DFT results

We ran PBE on the (110) face of ZnPdZr₂ (P4/mmm) (d_slab = 7.1 Å) and found that its WF is 4.02 eV. When the (100) face of silica (Pna2₁) (d_slab = 10.2 Å) is calculated with PBE (remark: doubtful: it includes the strain energy of another functional's geometry), the surface energy per unit area is 1.99 J/m2. Experiment gives SiO2 (amorphous) a mean surface energy of 0.27 J/m² (surface enthalpy).